Simulation summary

formula & case & functional & remark & Ec,int from the path's maximum slope, forward direction [MV/cm] & intrinsic switching field from the maximum slope of the energy path, backward [MV/cm] \\
\hline
ZrO2 (polar orthorhombic, No. 29) doped with Gd and Ta on 6.25% and 6.25% of the cation sites respectively & zero stress, single Zr28Gd2Ta2O64 SQS, homogeneous polarization switching via Pbcm, O ions crossing the cation planes & LDA & the same calculation in r2SCAN+rVV10 missed its lab check; real films switch at far lower fields & 14.5 & 14.8 \\
polar orthorhombic (Pca21) HfO2 with Lu on 18.8% of the cation sites and compensating vacancies on 4.69% of the O sites & stress-free, one quasi-random Hf26Lu6O61 cell, uniform polarization reversal with the polar and spacer layers swapping roles & PBEsol & the same calculation in r2SCAN+rVV10 missed its lab check; the polar phase is strongly distorted; a more distorted form of the stress-free polar phase is lower; real films switch at far lower fields & 9.5 & 0.9 \\
wurtzite Al0.67Sc0.33N in which Ca replaces 2.08% of the cations and O replaces 2.08% of the anions & σ = 0, Al31Sc16CaN47O SQS (one configuration), homogeneous P reversal, wurtzite → h-BN-like → inverted wurtzite & LDA & the same calculation in r2SCAN+rVV10 missed its lab check; real films switch at far lower fields & 8.1 & 8.3 \\
polar Pca2₁ phase of HfO2 with 3.12 cat.% Sr and compensating vacancies on 1.56% of O sites & (001) film with εxx = εyy = 0% in the film plane, one Hf31SrO63 SQS supercell, homogeneous reversal via space group Pbcm, O atoms traversing the cation planes & PBEsol & the same calculation in r2SCAN+rVV10 missed its lab check; real films switch at far lower fields & 19.6 & 18.8 \\